At the MS0 level, a neutral Au-on-Pd antisite (Au_{Pd}) (4-fold site) in La₂Pd₃AuAs₄ (space group P-4m2) (30-atom cell, from the pure elements) (remark: doubtful: it includes the strain energy of another functional's geometry) shows a defect formation energy of 0.68 eV. According to MACE-MPA-0 (machine-learned potential), a neutral Zn vacancy (8-fold site) in Ba4Zn3 (space group R-3m) (28-atom cell, Zn-rich) has a defect formation energy of 0.58 eV. At the OFR2 level, a neutral La vacancy defect (Vac_{La}) (12-fold site) in La₂Zn₂Al₃ (space group P2₁/m) (28-atom cell, from the pure elements) (remark: doubtful: it includes the strain energy of another functional's geometry) shows a defect formation energy of 3.97 eV. At the LDA level, a neutral Sb-on-Ag antisite (Sb_{Ag}) in RbK₃Ag₂Sb₂ (space group Pm) (32-atom cell, from the pure elements) (remark: doubtful: it includes the strain energy of another functional's geometry) shows a defect formation energy of 0.41 eV. According to SevenNet-0 (machine-learned potential), a neutral Sn-on-Sc antisite (Sn_{Sc}) in ScAgSn₂Se₄ (space group P2/m) (32-atom cell, from the pure elements) has a defect formation energy of 2.65 eV. At the PBEsol level, a neutral Sn-on-S antisite (Sn_{S}) in PbSnSSe (space group P2/m) (32-atom cell, from the pure elements) (remark: doubtful) shows a defect formation energy of 2.08 eV. At the PBEsol level, a neutral Mg-on-Al antisite (Mg_{Al}) in MgY₂AlN (space group P4/mmm) (40-atom cell, from the pure elements) shows a defect formation energy of 1.18 eV. At the r2SCAN level, a neutral N interstitial defect (Nᵢ) in BaLaTi₂O₆ (space group P4/mmm) (30-atom cell, from the pure elements) shows a defect formation energy of 2.84 eV. At the HSE06 level, a neutral Pt vacancy defect (Vac_{Pt}) (next to 12 Pt) in MoPt₇ (space group I4/mmm) (40-atom cell, Pt-rich) (remark: doubtful: it includes the strain energy of another functional's geometry) shows a defect formation energy of 1.34 eV. According to r2SCAN+rVV10, a neutral Fe vacancy defect (Vac_{Fe}) (next to 4 Fe, 6 Ni and 2 Pd) in Fe₆PdNi₅ (space group Cmmm) (36-atom cell, from the pure elements) (remark: doubtful: it includes the strain energy of another functional's geometry) has a defect formation energy of 1.88 eV. At the WC level, a neutral Si-on-Ge antisite (Si_{Ge}) (4-fold site) in Sn₂Ge₃SiN₈ (space group Imm2) (28-atom cell, from the pure elements) (remark: doubtful: it includes the strain energy of another functional's geometry) shows a defect formation energy of -2.03 eV. According to r2SCAN+SOC, a neutral S vacancy defect (Vac_{S}) (site 4 of 5) in Ti₂Mo₂S₅Te₃ (space group P3m1) (36-atom cell, from the pure elements) (remark: doubtful: it includes the strain energy of another functional's geometry) has a defect formation energy of 3.15 eV. At the MACE-MPA-0 (machine-learned potential) level, a neutral Ga vacancy (5-fold site) in Y2Pt4InGa3 (space group P-4m2) (30-atom cell, from the pure elements) shows a defect formation energy of 2.00 eV. At the r2SCAN+D4 level, a neutral Zn vacancy in BaZnGa (space group Pnma) (24-atom cell, from the pure elements) shows a defect formation energy of 0.88 eV. At the r2SCAN+SOC level, a neutral C interstitial defect (Cᵢ) in WP₂ (space group C2/m) (36-atom cell, W-rich) (remark: doubtful: it includes the strain energy of another functional's geometry) shows a defect formation energy of 3.50 eV. At the HSE06 level, a neutral Cl vacancy defect (Vac_{Cl}) in Cs₂UO₂Cl₄ (space group C2/m) (36-atom cell, from the pure elements) (remark: doubtful: it includes the strain energy of another functional's geometry) shows a defect formation energy of 2.63 eV.